TaN(100) (cubic, clean, distorted), surface Ta atom (bonded to 5 N, and to N of the adsorbate; 0.5 Å below the adsorbate-free surface's top heavy atom; one of 2 alike) beside intact adsorbed NH2, at a coverage of 0.65/nm² / r²SCAN+rVV10 (remark: the thin slab distorts; the surface is metastable, as it has a lower form) / distance from Ta to its nearest bonded N neighbour 2.19 Å / Ta-N bond length (max) 2.41 Å / d(Ta–N_ads) 2.26 Å